Simulation summary

formula & symmetry & system & theory & mean distance to the nearest neighbour [Å] & distance between the film's outermost nuclei [Å] & shortest distance between two atoms [Å] \\
\hline
Y4CdAs4S & R3m & (11-20) surface, 9.0 Å film & DFT (PBE) & 2.682 & 7.209 & 2.533 \\